Computed values

Q: What does harmonic transition-state theory on optB88-vdW//rev-vdW-DF2 give for the reaction Ta(NH2)I2* + H* → Ta(NH2)I* + HI* on N-terminated ε-TaN(10-11) (remark: the same calculation in rev-vdW-DF2 missed its lab check on barriers; a much lower path may exist; no saddle, and the path may rise further)?
A: The log10 of the forward rate constant in site⁻¹ s⁻¹ at 200 °C and unit coverages is -18.1, the log10 of the forward rate constant in site⁻¹ s⁻¹ at 300 °C and unit coverages is -12.6, the log10 of the forward rate constant in site⁻¹ s⁻¹ at 400 °C and unit coverages is -8.8 and the log10 of the site-normalized backward rate constant in s⁻¹ at unit coverages, 300 °C is 4.8.